DFT results

According to PBEsol ΔSCF on r²SCAN+rVV10 geometries, a C atom (in C5H7O; bonded to H and 2 C) of reacted acetylacetone (enol) (split into C5H7O (on Si) and OH (on Si)) on bare Si(100), with buckled dimers (p(2×2)) (coverage 0.85 per nm²) (remark: other products may be lower; less sure, as electrons probably drifted into a level that the hole pulls down) has a C 1s binding energy (referenced to the vacuum level of the adsorbate-free surface, calibrated to one measured line) of 289.54 eV.
According to DFT (r2SCAN), cubic W [Im-3m] (relaxed [111] tensile loading at a fixed hydrostatic pressure of 4 GPa, with the pressurized crystal as the stress and strain reference) has a volume strain ε<sub>V</sub> in tension at ε = 1% of 0.4 %, a volume strain ε<sub>V</sub> in tension at ε = 2.5% of 1.0 %, a volume strain ε<sub>V</sub> in tension at ε = 5% of 2.0 %, a volume strain ε<sub>V</sub> in tension at ε = 7.5% of 3.0 %, a volume strain ε<sub>V</sub> in tension at ε = 10% of 3.9 % and a volume strain ε<sub>V</sub> in tension at ε = 12.5% of 5.0 %.
At the PBE0-D3(BJ)/SMD//B3LYP-D4 with no outer waters level, the aqueous equilibrium [Cu(H2O)6]²⁺ + C2H2N3⁻ ⇌ [Cu(C2H2N3)(H2O)4]⁺ + 2 H2O (ligand, in any protonation state: 1,2,3-triazole) (remark: the same calculation in ωB97M-V/SMD missed its lab check; the method's mean absolute error on like measurements is 8.8 log units) shows a log K for binding at 25 °C of 15.6.
According to scalar-relativistic r²SCAN, a neutral Br atom interacting with a neutral Sn atom in vacuum (lowest-energy state found, separate α and β spatial orbitals) has a S² expectation value at an internuclear distance of 0.3 Å of 3.75, a S² expectation value at an internuclear distance of 0.35 Å of 0.76, a S² expectation value at an internuclear distance of 0.4 Å of 0.75, a S² expectation value at an internuclear distance of 0.45 Å of 1.75, a S² expectation value at an internuclear distance of 0.5 Å of 3.84 and a S² expectation value at an internuclear distance of 0.6 Å of 0.75.
According to DFT (r2SCAN), an O atom (bonded to 4 In; 2.14 Å from the defect) at an O vacancy (charge +2; the missing O was bonded to 3 In; nearest metals In at 2.0 Å, In at 2.3 Å, In at 2.7 Å, In at 3.2 Å and In at 3.3 Å) in amorphous In-Zn oxide (In:Zn = 5:1) (remark: not checked against measurements; a learned potential made the glass; without the cell's charged background, about 0.2 eV higher per unit of positive charge; with the core hole its sign may differ) has an O 1s XPS binding energy shift (initial-state approximation) referenced to the mean of all O sites in the defect-free film of 0.37 eV and an initial-state O 1s core-level binding energy shift relative to the same atom in the defect-free structure of 0.78 eV.
According to B2GP-PLYP-D3(BJ)//ωB97X-D3(BJ), the gas-phase dissociation MoHF → MoH + F (remark: not checked against measurements) has a bond dissociation energy at 0 K of 5.04 eV.
According to LAK on r²SCAN geometries, an O atom (bonded to 4 In; 2.89 Å from the defect) at an O vacancy holding two H (charge +2; as one H on metal and a hydroxyl; the missing O was bonded to 3 In and 1 Ga; nearest metals Ga at 1.7 Å, In at 2.3 Å, In at 2.6 Å, In at 2.9 Å and In at 3.3 Å) in a-InGaZnO (In:Ga:Zn = 3:1:1) (remark: such values missed their lab check; a learned potential made the glass) has a C_Q (e²qQ/h) of ¹⁷O of 1.83 MHz.
At the r²SCAN+rVV10//rev-vdW-DF2 level, an adlayer of MeCp on Si-terminated ZrSi2(021) (axes c < a < b) (supercell area of 1.53 nm²) (remark: not checked against measurements) shows an average formation energy per adsorbed species at 4.6 per square nanometre, relative to CH<sub>4</sub> and H<sub>2</sub> in the gas phase of 6.95 eV.
According to DFT (r2SCAN), Zn on Al's site next to interstitial H in wurtzite AlN [P63mc] (charge 0) has a N Bader charge (one atom, 1.9 Å from the defect center) of -1.98 e, a N Bader charge (one atom, 2.1 Å from the defect center) of -2.21 e, a 2-atom average of the N net atomic charge (Bader) at 2.2 Å from the defect center of -2.21 e, a 3-atom average of the Al net atomic charge (Bader) at 2.9 Å from the defect center of 2.41 e, a 4-atom average of the Al net atomic charge (Bader) at 3.1 Å from the defect center of 2.42 e and a N Bader charge (one atom, 3.3 Å from the defect center) of -2.39 e.
At the ωB97M(2)//PBE0-D3(BJ) level, the gas-phase reaction Si3H8 → SiH2(SiH3) + SiH3 shows a bond dissociation enthalpy at 298 K of 315.4 kJ mol⁻¹.
According to B2GP-PLYP-D3(BJ)//ωB97X-D3(BJ), the reaction AcOH(g) + e⁻ → CH<sub>2</sub>C(O)OH(g) + H⁻(g) (parent molecule: acetic acid) (remark: not checked against measurements) has a thermochemical threshold at 0 K of 3.60 eV.
According to PBEsol on HSE06 geometries, an interstitial hydrogen atom in 4H-SiC [P6<sub>3</sub>mc] (4H polytype, charge 0, spin 1/2, about C3v symmetry, nucleus: C with 4 Si at 1.88 to 1.89 Å, 3.83 Å from the atom with the most spin, mean of 3 alike) (remark: this charge is never the stable one) has an isotropic HFCC for ¹³C of 17.6 MHz, a dipolar ¹³C hyperfine coupling constant T (A∥ = a<sub>iso</sub> + 2T) of 1.83 MHz and a Voronoi spin population of the atom of 0.019 electrons.